DFT results

Calculations on SnHgCO (R3m, rhombohedral) (sheared by +3.6% between the [11̄00] and [0001] axes) with WC yield an E(ε) − E(0) of 2.278 meV atom⁻¹ and a shear stress of 1.223 GPa.